{"formula": "Ga2O3 with an amorphous structure", "case": "Ga atom (bonded to 5 O; 3.44 Å from the defect) at interstitial H (charge -1; as H on metal; nearest metals Ga at 1.5 Å, Ga at 2.9 Å, Ga at 2.9 Å, Ga at 3.0 Å and Ga at 3.0 Å)", "xc": "HSE06 on r2SCAN geometries", "remark": "such values missed their lab check; a learned potential made the glass; usually not the lowest form at this charge; includes a lasting rearrangement of the glass", "⁷¹Ga NMR quadrupolar coupling parameter C_Q [MHz]": -24.7}